First-principles data

formula; system; functional; remark; result
near-interfacial Ge DB with three back bonds to Si in a stack of SiO₂ on strain-relaxed (001) Si₀.₇₅Ge₀.₂₅; 0.6 Å into the Si0.75Ge0.25 from interface 2; TASK; "one site in one model; the same calculation in HSE06 failed its lab check on Si and SiC"; trap energy ET − EV for the 0/-1 transition, with respect to the Si₀.₇₅Ge₀.₂₅ valence band 0.09 eV
Si vacancy near the interface of HfO2/SiO2 on Si0.75Ge0.25(001) strained to Si; 7.3 Å into the Si0.75Ge0.25 from interface 1, the upper (001) face of Si0.75Ge0.25 against SiO2, at a site bonded to 2 Ge + 2 Si; HISS; "one site in one model; not converged with the cell's size; a charge may be bound only by the small cell; an unsure charge correction; the same calculation in HSE06 missed its lab check"; trap energy ET − EV for the 0/-4 transition, with respect to the Si₀.₇₅Ge₀.₂₅ valence band 0.32 eV
Ge vacancy near the interface of pseudomorphic Si₀.₇₅Ge₀.₂₅ on Si(001); 3.4 Å into the Si0.75Ge0.25 from interface 1, at a site bonded to 2 Ge + 2 Si; r²SCAN; "one site in one model; includes a wider rearrangement of the stack; the same calculation in HSE06 missed its lab check"; "trap energy ET − EV for the 0/-1 transition, with respect to the Si₀.₇₅Ge₀.₂₅ valence band 0.26 eV; trap energy ET − EV for the -1/-2 transition, with respect to the Si₀.₇₅Ge₀.₂₅ valence band 0.45 eV"